Q: What does r²SCAN's bands with HSE06's correction to the gap (with spin-orbit coupling) give for LiCaSb in Pnma (temperature: 300, doping: 20)?
A: The computed Eg with SOC (negative values indicate band overlap) is 1.02 eV.